{"compound": "ScInZn₂Rh₂O₈", "space_group": "C2/m", "method": "r2SCAN+rVV10", "heat of formation [eV atom⁻¹]": -1.85}
{"compound": "YInS₂", "space_group": "R3̄m", "method": "RPA@r2SCAN", "heat of formation [eV atom⁻¹]": -1.73}
{"compound": "Pd₇PtIn₄", "space_group": "P1̄", "method": "SevenNet-0 (machine-learned potential)", "heat of formation [eV atom⁻¹]": -0.50}
{"compound": "BaSr2NiO4", "space_group": "C2/c", "method": "hybrid DFT (HSE06)", "heat of formation [eV atom⁻¹]": -2.31}
{"compound": "Hf2Se4Br3Cl", "space_group": "P1", "method": "rVV10", "heat of formation [eV atom⁻¹]": -1.24}
{"compound": "Cd₂ZnSSe₂", "space_group": "P3m1", "method": "DFT-LDA", "remark": "doubtful: it includes the strain energy of another functional's geometry", "heat of formation [eV atom⁻¹]": -0.59}
{"compound": "MnCoAl", "space_group": "P4/nmm", "method": "PET-OMat-S (machine-learned potential)", "heat of formation [eV atom⁻¹]": -0.28}
{"compound": "Ta₂Hf₃VC₃", "space_group": "P3m1", "method": "DFT (r2SCAN)", "heat of formation [eV atom⁻¹]": -0.64}
{"compound": "Sn₂ZnO₂Cl₂", "space_group": "C2/m", "method": "DFT (r2SCAN)", "remark": "doubtful: it includes the strain energy of another functional's geometry", "heat of formation [eV atom⁻¹]": -1.38}
{"compound": "LuPdAs", "space_group": "Pnma", "method": "PET-OMat-S (machine-learned potential)", "heat of formation [eV atom⁻¹]": -1.14}
{"compound": "V₂MoAl", "space_group": "Ama2", "method": "hybrid DFT (HSE06)", "heat of formation [eV atom⁻¹]": -0.23}
{"compound": "K₂AuI", "space_group": "Fm3̄m", "method": "hybrid DFT (HSE06)", "heat of formation [eV atom⁻¹]": -0.90}
{"compound": "AlB₄P₄Sb", "space_group": "I4̄", "method": "PET-OMat-S (machine-learned potential)", "heat of formation [eV atom⁻¹]": -0.18}
{"compound": "Co2PtPdSi2", "space_group": "P4mm", "method": "vdW-DF-cx", "heat of formation [eV atom⁻¹]": -0.57}
{"compound": "SnGe₉", "space_group": "Imm2", "method": "WC", "remark": "doubtful: it includes the strain energy of another functional's geometry", "heat of formation [eV atom⁻¹]": 0.02}
{"compound": "Hf₃ZrTa₂N₆", "space_group": "C2", "method": "DFT (PBEsol)", "heat of formation [eV atom⁻¹]": -1.62}
{"compound": "MgCuAl", "space_group": "Imma", "method": "r2SCAN+SOC", "heat of formation [eV atom⁻¹]": -0.21}
{"compound": "KRbRuS2Cl4", "space_group": "I-4m2", "method": "DFT (r2SCAN)", "heat of formation [eV atom⁻¹]": -1.07}
{"compound": "In₆GaAlP₈", "space_group": "R3m", "method": "SG4", "remark": "doubtful: it includes the strain energy of another functional's geometry", "heat of formation [eV atom⁻¹]": -0.20}
{"compound": "Al2PSb", "space_group": "C2/m", "method": "hybrid DFT (HSE06)", "heat of formation [eV atom⁻¹]": -0.17}
{"compound": "Hg2Pd3", "space_group": "C2/m", "method": "hybrid DFT (HSE06)", "heat of formation [eV atom⁻¹]": -0.32}
{"compound": "Ba2SeH2", "space_group": "P-3m1", "method": "DFT (PBEsol)", "heat of formation [eV atom⁻¹]": -1.12}
{"compound": "GaAl₂N₂P", "space_group": "I4̄m2", "method": "revTPSS", "remark": "doubtful: it includes the strain energy of another functional's geometry", "heat of formation [eV atom⁻¹]": -0.62}
{"compound": "TiNbAlC", "space_group": "P3̄m1", "method": "DFT (PBEsol)", "heat of formation [eV atom⁻¹]": -0.68}